compound	case	method	remark	result
bare Cu(110)	reaction Ru(EtCp)2 → Ru(EtCp)* + EtCp* (Ru(EtCp)2 = bis(ethylcyclopentadienyl)ruthenium) at a full inhibitor layer of (dimethylamino)trimethylsilane (bound by SiMe3(NMe2) → SiC5H14N* + ½ H2; 1.9 per nm²), 1.08 nm² cell	optB88-vdW//r2SCAN+rVV10	not checked against measurements; a surface atom is drawn up, over an unknown barrier; from a constrained structure, not a true saddle; the inhibitors move aside, over an unknown barrier	transition-state energy (relative to the separated reactants) 2.74 eV; activation barrier (from the adsorbed state) 3.74 eV; shift of the transition-state energy by the inhibitor (inhibited less uninhibited surface, each at its best site) 2.70 eV
amorphous Al2O3 at 7.2 OH·nm⁻² bearing the O-Mo(PhEt)(PhEt·H)* species left when Mo(PhEt)2 reacts with O-H* and the H goes onto one ethylbenzene ring	H2 adsorbed, 2.22 nm² supercell, gas pressure 10 Pa	transition-state theory on ωB97M-V//r2SCAN+rVV10	not checked against measurements; one patch of a glass that a learned potential made; the slab has a lower form	log10 of the equilibrium fractional coverage by the intact molecule, ignoring reactions (250 °C) -7.4